Computed values

| formula | space group | method | result |
|---|---|---|---|
| tetragonal GdBi2O4Cl | #123 | GGA-PBE | computed direct band gap 1.22 eV |
| hexagonal Cs6KO2Br | #187 | r²SCAN | net magnetic moment μ 0.00 μ_B/atom |